{"formula": "GaAlS2", "sg": "R3m", "xc": "r2SCAN+rVV10", "ΔHf [eV atom⁻¹]": -0.90}
{"formula": "Si8C6O7", "sg": "P-31m", "xc": "DFT (r2SCAN)", "cell volume per atom [Å³ per atom]": 12.3}
{"formula": "trigonal Bi2Pt2RhTe4", "sg": "P-3m1, no. 164", "xc": "r2SCAN+rVV10", "shear modulus [GPa]": 30, "tensile modulus [GPa]": 78}
{"formula": "orthorhombic IrVZr", "sg": "Amm2, no. 38", "case": "(113) surface", "xc": "DFT (r2SCAN)", "surface energy per unit area [J/m2]": 2.69}
{"formula": "tetragonal BaPdSe4Sn", "sg": "I4/mcm, no. 140", "case": "(100) surface", "xc": "DFT (r2SCAN)", "ionisation energy [eV]": 5.55}
{"formula": "orthorhombic AlFe2RuScZr", "sg": "Cmc21, no. 36", "xc": "DFT (r2SCAN)", "calculated Eg [eV]": 0.00}
{"formula": "rhombohedral InLiO2", "sg": "R-3m, no. 166", "case": "H_i", "xc": "r2SCAN, against HSE06's band edges", "ΔE_form(H_i, q = +1, EF = E_VBM) for a H2 gas reservoir [eV]": -2.20}
{"formula": "trigonal In3S2Se3Ti", "sg": "P3, no. 143", "xc": "hybrid DFT (HSE06)", "calculated Eg [eV]": 0.51}